Simulation summary

With r²SCAN, we obtain for Y3NiIn2Ga3 (P-62m) an indium 5p occupation number per atom of 2.3, a centroid of the occupied In 5p PDOS (EF = 0) of -2.42 eV, a gallium 4s occupation number per atom of 1.1, a centroid of the occupied Ga 4s PDOS (EF = 0) of -6.72 eV, a gallium 4p occupation number per atom of 2.3 and a centroid of the occupied Ga 4p PDOS (EF = 0) of -3.10 eV.
With HSE, we obtain for Ca2ZnAsP (No. 36) a theoretical direct band gap of 1.78 eV and a bandgap calculated with spin–orbit coupling (SOC) of 1.54 eV.
Calculations on La4BiNSe2 (No. 63) with r2SCAN+rVV10 yield an interband contribution to ε2 at 3 eV of 8.3 and an interband contribution to ε2 at 5 eV of 6.7.
With r²SCAN, we obtain for Fe2CrSe4 (P-1) a Neel temperature of 287 K, a molecular-field ordering temperature of 533 K and a paramagnetic Curie–Weiss temperature of -345 K.
Calculations on Sr2NiRh3Sn4 (No. 115) with r²SCAN yield a nickel 3d occupation number per atom of 9.0, a centroid of the occupied Ni 3d PDOS (EF = 0) of -1.59 eV, a rhodium 4d occupation number per atom of 8.6, a centroid of the occupied Rh 4d PDOS (EF = 0) of -2.32 eV, a tin 5s occupation number per atom of 1.5 and a centroid of the occupied Sn 5s PDOS (EF = 0) of -7.77 eV.
With r²SCAN, we obtain for YMnFe4 (F-43m) an unscreened intraband plasma energy of 3.52 eV, a ħω of the lowest plasmon of 8.90 eV, a plasmonic figure of merit −ε′/ε″ at 633 nm of 0.17, a solar absorptance αs (opaque) of 39 %, a light transmittance τv of a 10 nm layer of 22 % and a mean imaginary part of the interband dielectric function from 800 to 2500 nm of 37.
Calculations on TaNiRhPd (No. 47) with r²SCAN yield a Ni NQCC (absolute value) of 17.5 MHz, a frequency of the uppermost Ni NQR line of 8.81 MHz, a rhodium electric field gradient (Vzz) of -8.23 ×10²¹ V/m², an asymmetry parameter of the electric field gradient at Rh of 0.34, a palladium electric field gradient (Vzz) of 6.46 ×10²¹ V/m² and an asymmetry parameter of the electric field gradient at Pd of 0.97.
With r2SCAN+rVV10 shifted to the HSE06 gap, we obtain for FrBi2Cl7 (No. 65) an index of refraction for a-polarized light (589 nm) of 2.15, a RI at 589 nm (along b) of 2.21 and an index of refraction along c at a wavelength of 589 nm of 2.36.